{"compound": "CeMgP2Pt2", "space_group": "P-3m1, #164", "method": "PET-OMat-S (machine-learned potential)", "atomic volume [Å^3/atom]": 18.2}